{"formula": "BiInO3", "sg": "R3c", "case": "ion: O, by: vacancy, directions: 3", "xc": "a learned potential (on structures that it relaxed and DFT didn't)", "E_m(V_O) for 3D percolation (MLIP) [eV]": 0.39}
{"formula": "rhombohedral HfCe3Ba4O12", "sg": "R-3c", "case": "ion: O, by: vacancy, directions: 3", "xc": "a learned potential (on structures that it relaxed and DFT didn't)", "E_m(V_O) for 3D percolation (MLIP) [eV]": 1.03}
{"formula": "LiNbO3-type ZnPbO3", "sg": "R3c", "case": "ion: O, by: vacancy, directions: 3", "xc": "a learned potential (on structures that it relaxed and DFT didn't)", "E_m(V_O) for 3D percolation (MLIP) [eV]": 0.77}
{"formula": "ZnO", "sg": "Pm-3n", "case": "ion: O, by: vacancy, directions: 3", "xc": "a learned potential (on structures that it relaxed and DFT didn't)", "E_m(V_O) for 3D percolation (MLIP) [eV]": 1.41}
{"formula": "tetragonal NiCsO2", "sg": "I-42d", "case": "ion: O, by: vacancy, directions: 3", "xc": "a learned potential (on structures that it relaxed and DFT didn't)", "E_m(V_O) for 3D percolation (MLIP) [eV]": 0.53}
{"formula": "hexagonal La2O3", "sg": "P-3m1", "case": "ion: O, by: vacancy, directions: 3", "xc": "a learned potential (on structures that it relaxed and DFT didn't)", "E_m(V_O) for 3D percolation (MLIP) [eV]": 0.90}